C$_{12}$H$_{26}$Cl$_{4}$N$_{2}$O$_{2}$Pt (P$\bar{1}$)
functional: r2SCAN+rVV10
N 2p PDOS per atom integrated over occupied states: 4.0
nitrogen 2p band centre (filled states only, valence band top at zero): -5.09 eV
H 1s PDOS per atom integrated over occupied states: 0.7
hydrogen 1s band centre (filled states only, valence band top at zero): -4.92 eV
Pt 5d PDOS per atom integrated over occupied states: 7.9
platinum 5d band centre (filled states only, valence band top at zero): -3.33 eV